| compound | space group | theory | computed band gap [eV] |
|---|---|---|---|
| ZrReSe4 | P-6m2 | PBE | 0.00 |